Computed values

With B2GP-PLYP-D3(BJ)//ωB97X-D3(BJ), we obtain for the gas-phase dissociative electron attachment e⁻ + GeH2Et2 → GeHEt2 + H⁻ (remark: not checked against measurements) a thermochemical threshold energy at 0 K of 3.03 eV.
Calculations on electron-impact cracking of SbHBr2 gas to SbHBr⁺ + Br + 2e⁻ with B2GP-PLYP-D3(BJ)//ωB97X-D3(BJ) (remark: not checked against measurements) yield a thermochemical threshold energy at 0 K of 10.99 eV.
Calculations on interstitial Cu in zincblende Si0.5Ge0.5 (F-43m) (an ordered alloy, charge 0, spin 1/2, about Td symmetry, nucleus: Ge with 4 Si at 2.40 to 2.41 Å, 4.86 Å from the atom with the most spin, mean of 4 alike) with r2SCAN on HSE06 geometries (remark: probably depends on the cell's size; the isotropic part lacks core polarization) yield an isotropic ⁷³Ge hyperfine coupling a of -31.8 MHz and an axial ⁷³Ge hyperfine coupling b (A∥ = a + 2b) of -0.91 MHz.
Calculations on an O atom (bonded to 2 In and 1 Ga; 2.73 Å from the defect) at interstitial H (charge -1; as H on metal; nearest metals Zn at 1.7 Å, Zn at 1.7 Å, In at 3.0 Å, In at 3.2 Å and Ga at 3.3 Å) in amorphous In-Ga-Zn-O (In:Ga:Zn = 3:1:2) with HSE06 on r2SCAN geometries (remark: such values missed their lab check; a learned potential made the glass; the structure isn't a minimum in HSE06; usually not the lowest form at this charge; includes a lasting rearrangement of the glass) yield a quadrupole coupling C_Q of ¹⁷O of 5.56 MHz.
Calculations on P42/nmc tetragonal HfO2, Pb on 3.12% of cation sites, compensating O vacancies on 1.56% of O sites (stress-free, Hf31PbO63 SQS supercell, one configuration) with r2SCAN+rVV10 (remark: the tetragonal cell is distorted, and is tetragonal only on average) yield an effective coordination number of Pb of 6.3, a mean bond length of Pb of 2.456 Å, an effective coordination number of Hf of 6.7, a mean bond length of Hf of 2.134 Å, an effective coordination number of O of 3.4 and a mean bond length of O of 2.138 Å.
Calculations on the gas-phase insertion Nb(CH3)3Cl2 + SiH2 → Nb(SiH2Cl)(CH3)3Cl with PW6B95-D3(BJ)//ωB97X-D3(BJ) (remark: the same calculation in ωB97M-V missed its lab check on transition metals' reaction enthalpies; the bond is only partly broken in the product) yield a reaction enthalpy at 298 K of -180.5 kJ/mol.
Calculations on an O atom (bonded to 1 In, 1 Ga and 2 Zn at 1.84 to 2.27 Å) in amorphous InGaZnO4 (melt-quench model no. 2, without defects) with r²SCAN (remark: such values missed their lab check; a learned potential made the glass) yield a quadrupole coupling C_Q of ¹⁷O of -3.08 MHz and a field-gradient asymmetry η of 0.13.
With PBEsol ΔSCF on r2SCAN+rVV10 geometries, we obtain for a C atom (bonded to 3 C, and to Ti of the surface) of intact adsorbed Pt(MeCp)Me3 on bare C54-TiSi2(001) (coverage 0.64 per nm²) (remark: not checked against measurements; the thin slab distorts; the surface is metastable, as it has a lower form; partly dissociated, with a bond stretched by over 18%; at best metastable, as a reacted form is lower) a core-level C 1s binding-energy shift (relative to C bonded to 3 C and Pt in gaseous Pt(MeCp)Me3, after adding the adsorbate-free surface's work function) of -2.35 eV.
With r²SCAN, we obtain for an O atom (bonded to 1 In, 1 Ga and 2 Zn at 1.88 to 2.18 Å) in amorphous In-Ga-Zn-O (In:Ga:Zn = 2:2:1) (melt-quench model no. 2, without defects) (remark: such values missed their lab check; a learned potential made the glass) a quadrupole coupling C_Q of ¹⁷O of 2.37 MHz and a field-gradient asymmetry η of 0.50.
With ωB97X-D3(BJ), we obtain for the post-reactive complex for Al(C2H5)3 + AlH3 → AlH(C2H5)2 + AlH2(C2H5) (ligand exchange, gas phase) (singlet state) an entropy at 298 K and 1 bar relative to the separated reactants of -151.5 J/(mol K), a Al-Al distance (additional bond between the two reactants) of 2.59 Å, a Al-Al Mayer bond order (additional bond between the two reactants) of 0.36, a Al-H distance (additional bond between the two reactants) of 1.76 Å, a Al-H Mayer bond order (additional bond between the two reactants) of 0.45 and a total Hirshfeld charge on the first reactant's atoms of -0.02 e.
With GGA-PBEsol, we obtain for pseudomorphic V on TiN(111), with a full layer of O in the places of the next N (remark: the same calculation in r2SCAN+rVV10 missed its lab check on wetting; the program warned about an electronic state; an idealized termination) a binding energy per atom of the first monolayer against free atoms (positive if bound) of 4.25 eV.
With r2SCAN with HSE06 band edges, we obtain for Pd replacing Ti in rutile O2Ti (P42/mnm) (remark: a charge may not be stable; such peaks were too low in GaN) an emission peak if radiative (hole capture at charge -1) of 1.24 eV.
Calculations on Si on an inner site of N in free-standing monolayer MoSi2N4 with rev-vdW-DF2 (remark: the same atoms are lower as another defect; not checked against measurements) yield a formation energy when neutral (from diamond-structure Si and N2 gas) of 6.49 eV.
With r2SCAN with spin–orbit coupling + Boltzmann transport with a constant mean free path, we obtain for Ga6La (P4/nbm) (r²SCAN geometry) (remark: the same calculation in r2SCAN missed its lab check; so anisotropic that a polycrystal's value can lie far from the mean) an apparent carrier density from the size of the mean Hall coefficient at 295 K of 0.699 ×10²² cm⁻³ and a Hall mobility at 295 K per nm of mean free path of 3.06 cm²/(V s).
With r2SCAN on HSE06 geometries, we obtain for substitutional Se in Si (charge +1, spin 1/2, about Td symmetry, nucleus: Si with 4 Si at 2.35 to 2.36 Å, 3.71 Å from the atom with the most spin, mean of 12 alike) (remark: the isotropic part lacks core polarization) an isotropic ²⁹Si hyperfine coupling a of -9.16 MHz and an axial ²⁹Si hyperfine coupling b (A∥ = a + 2b) of -0.56 MHz.
Calculations on gaseous SiMe3 (name: trimethylsilyl radical) with r2SCAN-D4//ωB97X-D3(BJ) (remark: not checked against measurements) yield a vertical ionization energy of 7.34 eV, an adiabatic ionization energy of 6.29 eV, a vertical electron affinity of 0.13 eV and an anion vertical detachment energy of 1.22 eV.
With GGA-PBEsol, we obtain for V on Hf's site in monoclinic HfO2 (P21/c) (charge +1) a distance from V to O (the 4th nearest O) of 2.02 Å, a stretching force constant between V and O (the 4th nearest O) of 0.1 eV/Å², a distance from V to O (the 5th nearest O) of 2.07 Å, a stretching force constant between V and O (the 5th nearest O) of -0.2 eV/Å², a distance from V to O (the 6th nearest O) of 2.24 Å and a stretching force constant between V and O (the 6th nearest O) of -2.3 eV/Å².
With GGA-PBEsol, we obtain for the step along [1-11] on the (110) surface of WSi2 (C11b structure, unreconstructed, one layer high, from the vicinal (2 1 -1) surface with terraces 5.9 Å wide, third lowest-energy edge termination in PBEsol at midway chemical potentials, whose least coordinated atom is W with 5 neighbours, with 1 fewer Si atom per period than the crystal and its terraces would have) (remark: such dipoles came out smaller than the few measured ones) a step dipole moment per period (positive if it lowers the work function) of 0.398 D.
With r²SCAN, we obtain for wurtzite GaN with Sc on 41.7% of the cation sites ((0001) film at 0% biaxial strain, one quasi-random Ga28Sc20N48 cell, uniform polarization reversal through the layered hexagonal structure) a spontaneous polarization (half the charge switched along c) of 111.9 μC/cm².
Calculations on C15 Al2Y (r²SCAN geometry) with r2SCAN with spin–orbit coupling + Boltzmann transport with a constant mean free path (remark: the same calculation in r2SCAN missed its lab check) yield an apparent carrier density from the size of the mean Hall coefficient at 295 K of 2.82 ×10²² cm⁻³ and a Hall mobility at 295 K per nm of mean free path of 1.27 cm²/(V s).
Calculations on a Ga atom (bonded to 4 O; to 5 O without the defect; 2.38 Å from the defect) at an O vacancy (charge 0; the missing O was bonded to 3 Ga; nearest metals Ga at 1.6 Å, Ga at 1.8 Å, Ga at 2.4 Å, Zn at 2.7 Å and Ga at 3.5 Å) in amorphous In-Ga-Zn-O (In:Ga:Zn = 1:2:1) with r²SCAN (remark: not checked against measurements; a learned potential made the glass; with the core hole its sign may differ) yield an initial-state Ga 1s binding-energy shift (relative to its element's mean in the defect-free film) of -0.04 eV and an initial-state Ga 1s binding-energy shift (relative to the same atom without the defect) of 0.16 eV.
With GGA-PBEsol, we obtain for IrIn2 (Fddd) (r2SCAN structure, axes a < b < c) a product ρλ of resistivity and mean free path (constant mean free path, along a) of 12.0 ×10⁻¹⁶ Ω m², a product ρλ of resistivity and mean free path (constant mean free path, along b) of 15.9 ×10⁻¹⁶ Ω m², a product ρλ of resistivity and mean free path (constant mean free path, along c) of 15.3 ×10⁻¹⁶ Ω m² and a product ρλ of resistivity and mean free path (constant mean free path, from the conductivity's mean over directions) of 14.2 ×10⁻¹⁶ Ω m².
Calculations on Si on the Hf site in HfSi (Pnma) (lowest-energy configuration found) with PBEsol + dilute-defect thermodynamics (remark: not checked against measurements) yield an effective (Arrhenius) formation energy at 300 °C (stoichiometric crystal) of 3.01 eV, an effective (Arrhenius) formation energy at 300 °C (0.2 at.% excess Hf) of 7.70 eV and an effective (Arrhenius) formation energy at 300 °C (0.2 at.% excess Si) of 0.00 eV.
Calculations on a Si atom (in C4H12NSi; bonded to 2 C and N, and to N of the surface) of reacted SiMe2(NMe2)2 (split into C4H12NSi (on Al and N) and C2H6N (on Al)) on clean AlN(10-10) surface (adsorbate coverage of 1.08 per nm²) with r2SCAN ΔSCF on r2SCAN+rVV10 geometries (remark: not checked against measurements; other products may be lower) yield a core-level Si 2p3/2 binding-energy shift (relative to Si bonded to 2 N and 2 C in gaseous SiMe2(NMe2)2) of 0.23 eV, an initial-state part of the Si 2p3/2 shift (relative to Si bonded to 2 N and 2 C in gaseous SiMe2(NMe2)2) of 1.50 eV and a final-state (screening) part of the Si 2p3/2 shift (relative to Si bonded to 2 N and 2 C in gaseous SiMe2(NMe2)2) of -1.27 eV.